Computed values

## H₃PO₄-induced splitting of the Si–N bond in a water-solvated silicon nitride cluster (SiF₃-NHSiF₃), 3 further explicit waters, etchant at 1 mol/L, associative path
PBE0-D3(BJ)/SMD//B3LYP-D4 results
remark: this method missed its lab check
ΔG(separated reactants → adduct IM3) at 25 °C: -8.7 kJ mol⁻¹
relative Gibbs free energy of transition state 4 at 25 °C (Si–N bond cleavage and H transfer, separated reactants = 0): 5.4 kJ mol⁻¹
Gibbs free energy change from the separated reactants to the product complex at 25 °C: -14.8 kJ mol⁻¹